Computed values

| Compound | Space group | Case | Theory | Remark | Result |
|---|---|---|---|---|---|
| Ge dangling bond (backed by three O) with added O near the interface of GeO2 on Ge(001) | - | 3.6 Å into the amorphous GeO2 from interface 2 | HSE | one site in one model; a lower structure may be missing; the passivant also bonds to other atoms; its rebonding leaves an atom further out short of a bond; this method missed its lab check | Fermi energy relative to the Ge VBM at which charge states +1 and 0 are equally stable 0.28 eV; Fermi energy relative to the Ge VBM at which charge states 0 and -1 are equally stable 0.44 eV |
| H interstitial in an amorphous In-Si mixed oxide (In:Si = 5:1 by moles of metal) | - | - | HSE | a learned potential made the glass; not checked against measurements; the RPA puts such levels lower in energy | σ[ε(+1/-1)] over sites (q = -1: hydride only) 0.14 eV |
| clean Ni(111) | - | C atom (in C5MoO5; bonded to O and Mo; one of 2 alike) of reacted Mo(CO)6 (split into C5MoO5 (on Ni) and CO (on Ni)), coverage 1.20 per nm² | PBEsol ΔSCF on r2SCAN+rVV10 geometries | its lab check passed, but had no case like this; other products may be lower | E$_{B}$(C 1s) (E$_{F}$ = 0, calibrated to one experimental line) 285.57 eV |
| Σ97 (978)[11-2] symmetric tilt grain boundary in bcc Ta | - | - | LAK + Landauer transport | the same calculation in r2SCAN missed its lab check; may depend on the cell's size | resistance–area product (RA) 0.970 fΩ m²; 1 − T̄ (T̄ = mean electron transmission probability) 61.3 %; G/A (Landauer) 0.6319 ×10¹⁵ S/m² |
| outward S diffusion at the Si-terminated (10$\bar{1}$1) facet of hexagonal MoSi$_{2}$ | - | 1.4 S atoms/nm², from its most stable site up to 2.15 Å deep to that on the surface | BEEF-vdW on rescaled rev-vdW-DF2 geometries | not checked against measurements; a host atom moved far off its site; metastable, as a structure with a displaced host atom lies over 1 eV lower; a lower minimum on the inner side makes the barrier from there higher; the saddle leads to a state with a displaced host atom | effective barrier for the overall process, ZPE not included 0.05 eV |
| In-Ga-Zn oxide (amorphous, 1:1:4 metal atomic ratio) | - | Zn atom (neighbours O at 1.94, 1.95 and 2.04 Å; H at 1.71 Å; nearest metal Ga at 2.76 Å; 1.71 Å from the defect) at an O vacancy holding one H (charge 0; as H on metal; the missing O was bonded to 1 In and 2 Zn; nearest metals Zn at 1.8 Å, Zn at 1.9 Å, In at 2.5 Å, Zn at 2.8 Å and In at 3.0 Å) | HSE06 on r2SCAN geometries | not checked against measurements; a learned potential made the glass; the isotropic part lacks core polarization; this form is never the stable one in HSE06 | ⁶⁷Zn Fermi contact coupling constant 15.7 MHz; principal ⁶⁷Zn hyperfine coupling constant of smallest magnitude 13.4 MHz; intermediate-magnitude principal value of the ⁶⁷Zn hyperfine tensor 15.0 MHz; ⁶⁷Zn hyperfine principal value (largest in magnitude) 18.6 MHz |
| In-Ga-Zn oxide (amorphous, 5:1:3 metal atomic ratio) | - | Zn atom (bonded to 4 O; 2.57 Å from the defect) at an O vacancy holding two H (charge +2; as one H on metal and a hydroxyl; the missing O was bonded to 2 In, 1 Ga and 1 Zn; nearest metals In at 2.2 Å, Zn at 2.2 Å, In at 2.3 Å, Ga at 2.3 Å and In at 3.4 Å) | LAK on r2SCAN geometries | such values missed their lab check; a learned potential made the glass | ⁶⁷Zn NQCC (C_Q) -14.3 MHz |
| the reaction HCOOH* → HCOO* + H* on Mo(110) precovered with 2.7 N(CH3)2 per nm² | - | 1.12 nm² cell | optB88-vdW//rev-vdW-DF2 | not checked against measurements | surface reaction energy ΔE, each adsorbate in its own cell -1.40 eV |
| Zr | P6$_{3}$/mmc | Zn$_{\mathrm{i}}$ diffusion | r²SCAN | - | magnetic moment of Zn at the transition state 0 μB; relaxation volume at the saddle point 16.2 Å3; shortest Zn–Zr separation in the transition-state geometry 2.53 Å |
| Ru | P6$_{3}$/mmc | freestanding 1.17-nm-thick (10$\bar{1}$0)-oriented thin film, 10 atomic layers, both faces Ru-terminated and cut 0.78 Å above the next layer, with 8.7 Cl atoms/nm² adsorbed in an ordered layer on the top face | PBEsol on rescaled r2SCAN geometries | not checked against measurements; the adsorbed atoms are so close that they probably repel and overlap | chlorine adsorption energy ΔE$_{ads}$ per adatom (referenced to ½ Cl$_{2}$, negative if favorable, without zero-point correction) -1.75 eV |
| NbSi$_{2}$ | P6$_{2}$22 | pair made of a Nb vacancy and the H interstitial (V$_{\mathrm{Nb}}$–H$_{\mathrm{i}}$) | PBEsol + defect scattering theory | not checked against measurements | isotropic average of the dilute-limit defect resistivity per at.% 69.6 μΩ cm per at.% |
| regular O atom near the interface of SiO2 on Si0.5Ge0.5(001) strained to Si | - | 0.1 Å into the Si0.5Ge0.5 from interface 2, total charge +1, reaction: H in a bond of the channel → H on the interface's O | HISS | one path at one site in one model; not checked against measurements | reaction energy 0.02 eV |
| β-SiC | - | Cu dopant on a Si site (CuSi), 3C polytype, charge -1, spin 1, about C3v symmetry, nucleus: Cu with 4 C at 1.99 to 2.02 Å, part of the defect and with the most spin | HSE | - | Voronoi spin population of the atom 0.591 electrons; integrated s spin density inside the atomic PAW sphere -0.006 electrons; p-projected spin magnetization within the atom's PAW sphere 0.060 electrons; d-orbital spin population in the atom's PAW sphere 0.458 electrons |
| CoSi | P2$_{1}$3 | randomly distributed N interstitials, 3.1 per 100 lattice sites, begun with parallel moments | GGA-PBEsol | - | average local moment magnitude 0.00 μB; largest local magnetic moment magnitude 0.00 μB |
| amorphous InGaZnO4 | - | reaction In-O + H2S → In-SH + H-O of one molecule with one In-O bond, at one 2.12 Å bond picked as typical, with the attacked In bonded to 5 O, and the leaving O to 4 In at angles of 90°, 99° and 117° to the bond | r2SCAN+rVV10 | this method missed its lab check on reaction energies; a learned potential made the glass; other bonds change too; the search is unsure in glasses with a metal; the attacked bond doesn't fully break | energy of reaction from the separated gas molecule and glass, negative when energetically favored 2.47 eV |
| O vacancy with added NH near the interface of nitrided SiO2 on the polar faces of 4H-SiC | - | 0.9 Å into the amorphous SiO2 from interface 1, the Si face, (0001), of 4H-SiC against nitrided SiO2 | HSE | one site in one model; shallow levels aren't counted; the passivant doesn't stay bonded at the defect; includes a wider rearrangement of the stack; its rebonding leaves an atom further out short of a bond | equilibrium charge state for E$_{F}$ = E$_{VBM}$ of 4H-SiC 2 e; stable charge q for a Fermi energy at the 4H-SiC conduction-band edge 0.00 e |